DFT results

compound & space group & system & method & result \\
\hline
Ni$_4$La$_3$Si$_4$ & Immm & (1 1 4) face, non-spin-polarized & r2SCAN meta-GGA & work function 3.34 eV \\
RbInTe2 & I4/mcm & - & HSE06 hybrid DFT & theoretical smallest direct gap 2.17 eV \\
YSr$_2$SbO$_6$ & P2$_1$/c & (0 0 1) face & r2SCAN meta-GGA & E$_{surf}$ 1.23 J m-2 \\
Zr5Co4Ni & P4/mmm & (103) surface & r2SCAN meta-GGA & E$_{surf}$ 2.15 J m-2 \\